DFT results

Task: estimate the HSE result for the (110) facet of tetragonal Mn1 Sn4 Te5 (No. 79) (6.9 Å thick) (remark: not the ground state).
Answer: theoretical E_gap 1.26 eV